DFT results

When the gas-phase reaction HfCpCl3 + SiH3NHSiH3 → Hf(N(SiH3)2)CpCl2 + HCl (second reactant: a molecular model of an imide bridge; surface modeled: silicon nitride) is calculated with PW6B95-D3(BJ)//ωB97X-D3(BJ) (remark: not checked against measurements), the reaction enthalpy at 298 K is 62.1 kJ/mol.

We ran PBE0-D3(BJ)//ωB97X-D3(BJ) on the gas-phase reaction HfCp2Cl2 + SiH(NH2)3 → HfHCp2Cl + SiCl(NH2)3 (second reactant: a molecular model of a hydride on nitride; surface modeled: silicon nitride) (remark: not checked against measurements) and found that its reaction enthalpy at 298 K is 52.4 kJ/mol.

When the gas-phase reaction Al(CH3CH(CH2)CH3)2(CH3O) → Al(CH3CH(CH2)CH3)2 + CH3O is calculated with rev-vdW-DF2//PBE0-D3(BJ) (remark: not checked against measurements), the reaction enthalpy at 298 K is 459.3 kJ/mol.

We ran CCSD(T)//PBE0-D3(BJ) on the gas-phase reaction OsCp2 + NH3 → OsCp(NH2) + CpH (remark: not checked against measurements) and found that its reaction enthalpy at 298 K is 294.8 kJ/mol.

When the oxidative addition reaction MoCl4 + NH3 → MoH(NH2)Cl4 in the gas phase is calculated with ωB97M-V//ωB97X-D3(BJ) (remark: this method missed its lab check on transition metals' reaction enthalpies; a species has a lower, rearranged form), the reaction enthalpy at 298 K is 126.8 kJ/mol, the Gibbs energy of reaction at 100 °C and 1 bar is 185.6 kJ/mol, the Gibbs energy of reaction at 200 °C and 1 bar is 200.8 kJ/mol, the Gibbs energy of reaction at 300 °C and 1 bar is 215.5 kJ/mol and the Gibbs energy of reaction at 400 °C and 1 bar is 230.0 kJ/mol.

When the gas-phase insertion reaction of SiCl2 with WO2Cl2 giving WO2(SiCl3)Cl is calculated with ωB97M-V//ωB97X-D3(BJ) (remark: this method missed its lab check on transition metals' reaction enthalpies), the reaction enthalpy at 298 K is -104.0 kJ/mol, the Gibbs energy of reaction at 100 °C and 1 bar is -41.7 kJ/mol, the Gibbs energy of reaction at 200 °C and 1 bar is -23.7 kJ/mol, the Gibbs energy of reaction at 300 °C and 1 bar is -5.7 kJ/mol and the Gibbs energy of reaction at 400 °C and 1 bar is 12.3 kJ/mol.

We ran optB88-vdW//PBE0-D3(BJ) on the gas-phase reaction Al(CH3CH(CH2)CH3)2(N(CH3)2) → Al(CH3CH(CH2)CH3)2 + N(CH3)2 (remark: not checked against measurements) and found that its reaction enthalpy at 298 K is 376.5 kJ/mol.

When the gas-phase reaction SiHMe3 + H2O → SiMe3(OH) + H2 is calculated with ωB97M(2)//PBE0-D3(BJ), the reaction enthalpy at 298 K is -90.2 kJ/mol.

We ran PW6B95-D3(BJ)//ωB97X-D3(BJ) on the homogeneous gas-phase protolytic reaction between BCl3 and CH3OH producing BCl2OCH3 and HCl and found that its reaction enthalpy at 298 K is -67.4 kJ/mol.

We ran CCSD(T)//PBE0-D3(BJ) on the gas-phase reaction Al(CH3CH(CH2)CH3)2I → Al(CH3CH(CH2)CH3)(CH3CHCH2)I + CH3 (remark: not checked against measurements) and found that its reaction enthalpy at 298 K is 324.1 kJ/mol.

When the gas-phase protolysis NiCp2 + N2H4 → Ni(NH2NH)Cp + CpH is calculated with PW6B95-D3(BJ)//ωB97X-D3(BJ) (remark: the same calculation in ωB97M-V missed its lab check on transition metals' reaction enthalpies), the reaction enthalpy at 298 K is 110.4 kJ/mol.

We ran r²SCAN-D4//ωB97X-D3(BJ) on the gas-phase reaction Si(OCH3)3(CH2CH2CH3) + Si(O)(OSiH3)3 → Si(OCH3)3(CH2CHCH3) + Si(OH)(OSiH3)3 (second reactant: a molecular model of a non-bridging oxygen, which is an Si-O radical; surface modeled: silica) (remark: not checked against measurements) and found that its reaction enthalpy at 298 K is -114.9 kJ/mol.